Computed values

V2Pd2Ag (No. 63) by DFT-PBE -> magnetic moment 0.0 μB per atom
BaNbMnP2 (I-4m2) by optB88-vdW -> magnetic moment 0.3 μB per atom